crystal	symmetry	system	method	remark	substitution energy [eV]
2H-TaS2	No. 194	I_{S} defect, 1 in 16	rVV10	-	0.3
A15 Cr3Rh	Pm-3n	Ni substituting for Rh, 1 in 8	rev-vdW-DF2	doubtful: it includes the strain energy of another functional's geometry	-0.1
In2Ga6Se7S	-	Te_{Se} defect (site 1 of 7) in a sheet, 1 in 14	HSE	-	0.5
Hf3ZrN2	C2/m	C substituting for N (next to 4 Hf and 2 Zr), 1 in 12	SOGGA	doubtful: it includes the strain energy of another functional's geometry	2.1
SiGe	No. 58	As_{Ge} defect, 1 in 16	GGA-PBEsol	-	0.6
Nb5Si3	No. 69	Au_{Nb} defect (11-fold site), 1 in 20	TM	doubtful: it includes the strain energy of another functional's geometry	2.4
anti-NiAs-type NbN	-	Zn_{Nb} defect, 1 in 18	r2SCAN+SOC	-	3.4
NaCl-type InAs	-	Ir_{In} defect, 1 in 16	r2SCAN-L	doubtful: it includes the strain energy of another functional's geometry	-0.1
RbKAg2Te2	No. 164	Mn_{Ag} defect, 1 in 8	GGA-PBEsol	-	1.6
SnGe6Si	No. 8	Sb_{Ge} defect (site 4 of 12), 1 in 36	r²SCAN	-	0.9
InGa4N5	Imm2	C substituting for N (next to 2 Ga and 2 In), 1 in 15	HSE	-	3.3
YBiO3	C2/c	As substituting for Bi, 1 in 8	SevenNet-l3i5 (machine-learned potential)	-	-0.1